First-principles data

r2SCAN meta-GGA gives cubic silicon carbide (space group No. 216) (shear plane (001), shear direction [100], remaining stresses zero) a shortest Si-C distance (among the unstrained crystal's neighbours, at the highest stress) of 1.82 Å and a longest Si-C distance (among the unstrained crystal's neighbours, at the highest stress) of 2.09 Å.